Simulation summary

When W(CO)6 adsorbed on a full inhibitor layer of (dimethylamino)trimethylsilane (bound by SiMe3(NMe2) + H* → SiC3H9* + C2H7N; 2.8 per nm²) on amorphous SiO2 with 4.1 OH/nm² (A = 1.45 nm² per cell) is calculated with transition-state theory on rev-vdW-DF2//r2SCAN+rVV10 (remark: not checked against measurements; one patch of a glass that a learned potential made; the slab has a lower form; with estimated vibrations), the log10(k_des/s⁻¹) for molecular desorption at 150 °C is 12.3.